First-principles data

Compound & Symmetry & Case & Theory & Mean outward shift of the defect site's first shell of neighbours [Å] & Largest shift of a host atom [Å] \\
\hline
W3MoSe8 & P-6m2 & neutral Se vacancy (site 3 of 4), 36-atom cell & rev-vdW-DF2 & -0.085 & 0.093 \\